Calculated properties

Crystal & Space group & Method & Result \\
\hline
NiRhPtZn & I$\bar{4}$m2 & r²SCAN + SOC & orbital moments (spins along c, Rh) 0.022 μB; orbital moments (spins along c, Pt) 0.055 μB; orbital moments (spins along a, Ni) 0.051 μB; orbital moments (spins along a, Rh) 0.036 μB; orbital moments (spins along a, Pt) 0.071 μB \\
Ni$_{3}$TiS$_{4}$ & P$\bar{4}$3m & hybrid DFT (HSE06) & theoretical band gap 1.10 eV \\